Calculated properties

When Hf2AlO in P63/mmc (on the lattice of Ti2AlO) is calculated with r2SCAN, the resistivity ρ at 300 K is 30 μΩ cm. When GeZr (Pnma) is measured, the resistivity is 61.8 μΩ cm (298 K). When hexagonal GeZr in P6_3/mmc is calculated with PBEsol, the resistivity ρ at 300 K is 28 μΩ cm. We ran PBEsol on trigonal MoTa2W3 in P-3m1 and found that its resistivity ρ at 300 K is 4 μΩ cm. We ran PBEsol on Mo2Nb2CN3 in Pmm2 (on the lattice of Ta2Nb2CN3) and found that its resistivity ρ at 300 K is 19 μΩ cm. When Zr2CAs in R3m is calculated with PBEsol, the resistivity ρ at 300 K is 56 μΩ cm. When trigonal AgCu3Ga2 in P3m1 (on the lattice of AgCu3Al2) is calculated with r2SCAN, the resistivity ρ at 300 K is 8 μΩ cm. When trigonal CaSi2SrZn2 in P-3m1 is calculated with PBEsol (remark: doubtful), the resistivity ρ at 300 K is 72 μΩ cm. We ran r2SCAN on CaLi2 in Fd-3m and found that its resistivity ρ at 300 K is 8 μΩ cm. We ran PBEsol on Zn3GaAl in P63mc and found that its resistivity ρ at 300 K is 8 μΩ cm. When tetragonal Ta2TiW2 in I4mm is calculated with PBEsol, the resistivity ρ at 300 K is 24 μΩ cm. We ran PBEsol on tetragonal HfTaW3 in I4mm (on the lattice of TaNbW3) and found that its resistivity ρ at 300 K is 9 μΩ cm. When tetragonal NiRu2 in I4/mmm is calculated with r2SCAN, the resistivity ρ at 300 K is 12 μΩ cm. When Pd3Rh in Pm-3m (on the lattice of Pd3Ag) is calculated with r2SCAN, the resistivity ρ at 300 K is 12 μΩ cm. When trigonal CN3Ta2W2 in P3m1 is calculated with r2SCAN, the resistivity ρ at 300 K is 60 μΩ cm. When tetragonal InMg5 in P4/mmm is calculated with r2SCAN, the resistivity ρ at 300 K is 6 μΩ cm. We ran r2SCAN on cubic Cu4InSn in F-43m and found that its resistivity ρ at 300 K is 9 μΩ cm.